With HSE06 hybrid DFT, we obtain for Mn2CoPtNi2 (space group P4mm) (remark: doubtful: it includes the strain energy of another functional's geometry) a ΔH_f of -0.2 eV atom⁻¹. Calculations on Pt3S2Se2Te2 (space group P3m1) with LAK (remark: doubtful: it includes the strain energy of another functional's geometry) yield a ΔH_f of -0.4 eV atom⁻¹. Calculations on Ag3SbO4 (space group P-43n) with GGA-PBEsol yield a ΔH_f of -0.5 eV atom⁻¹. With PET-OMat-S (machine-learned potential), we obtain for RuPdCo (space group P3m1) a ΔH_f of 0.1 eV atom⁻¹. Calculations on PdGeS4 (space group P2/m) with rev-vdW-DF2 yield a ΔH_f of -0.4 eV atom⁻¹. With HSE06 hybrid DFT, we obtain for Al5N3Sb2 (space group I4/mmm) (remark: doubtful: it includes the strain energy of another functional's geometry) a ΔH_f of -0.4 eV atom⁻¹. Calculations on L12 AuCu3 (space group Pm-3m) with RPA@r²SCAN (remark: doubtful: it includes the strain energy of another functional's geometry) yield a ΔH_f of -0.1 eV atom⁻¹. In experiments on it, the formation enthalpy is -26.8 kJ/mol, or -0.0694 eV/atom (L12). Calculations on Ni4BSi (space group P4/mmm) with GGA-PBEsol yield a ΔH_f of -0.3 eV atom⁻¹. Calculations on Sr2AuPd3Ga4 (space group P-4m2) with r2SCAN meta-GGA yield a ΔH_f of -0.7 eV atom⁻¹. Calculations on BaRh2Bi2 (space group I4/mmm) with rev-vdW-DF2 (remark: doubtful: it includes the strain energy of another functional's geometry) yield a ΔH_f of -0.4 eV atom⁻¹. With HSE06 hybrid DFT, we obtain for HgPbSTe (space group R3m) a ΔH_f of -0.2 eV atom⁻¹. Calculations on PbSn2MgS4 (space group P2/m) with SCAN+rVV10 (remark: doubtful: it includes the strain energy of another functional's geometry) yield a ΔH_f of -0.7 eV atom⁻¹. Calculations on CuAl (space group R-3m) with r2SCAN meta-GGA yield a ΔH_f of -0.1 eV atom⁻¹. Experimentally, CuAl (C2/m) has a formation enthalpy of -9.8 kcal/mol (298 K). With SG4, we obtain for In7GaAs4Bi4 (space group Pm) (remark: doubtful: it includes the strain energy of another functional's geometry) a ΔH_f of 0.0 eV atom⁻¹. Calculations on BaAgSbO4 (space group P-42c) with DFT-LDA (remark: doubtful: it includes the strain energy of another functional's geometry) yield a ΔH_f of -1.4 eV atom⁻¹. With RPA@r²SCAN, we obtain for Sc2NiGa (space group P4/mmm) a ΔH_f of -0.6 eV atom⁻¹.